Simulation summary

Crystal & Space group & System & Functional & Remark & ¹⁷O principal hyperfine coupling constant (smallest in magnitude) [MHz] & ¹⁷O HFC principal value A$_{ii}$ (second largest in magnitude) [MHz] & ¹⁷O principal hyperfine coupling constant (largest in magnitude) [MHz] & Core contribution to the ¹⁷O Fermi contact term [MHz] \\
\hline
monoclinic hafnium(IV) oxide & - & substitutional phosphorus on the oxygen site (P$_{O}$), charge 0, spin 1/2, on the O site with 3 Hf at a mean 2.08 Å, about C1 symmetry, nucleus: O with 4 Hf at 2.16 to 2.24 Å, 2.76 Å from the atom with the most spin & HSE06 & this charge is never the stable one & -30.3 & -30.3 & -61.4 & 8.22 \\
α-quartz silicon(IV) oxide & - & complex of substitutional germanium on the silicon site and the oxygen self-interstitial (Ge$_{Si}$–O$_{i}$), charge +2, spin 1, about C1 symmetry, nucleus: O with 2 Si at 1.61 to 1.62 Å, 2.81 Å from the atom with the most spin & HSE06 & - & 0.15 & 0.23 & -3.57 & 0.78 \\
monoclinic zirconium(IV) oxide & P2$_1$/c, monoclinic & substitutional titanium on the zirconium site (Ti$_{Zr}$), charge -2, spin 1, about C1 symmetry, nucleus: O with 3 Zr at 2.10 to 2.22 Å and 1 Ti at 2.25 Å, 2.25 Å from the atom with the most spin & HSE06 & - & -1.11 & 2.12 & 3.49 & 0.34 \\
theta-aluminum(III) oxide & - & hydrogen interstitial (H$_{i}$), charge 0, spin 1/2, about Cs symmetry, nucleus: O with 3 Al at 1.77 to 1.87 Å, 2.21 Å from the atom with the most spin, mean of 2 alike & HSE06 & this charge is never the stable one & -31.2 & -31.3 & -53.2 & 5.21 \\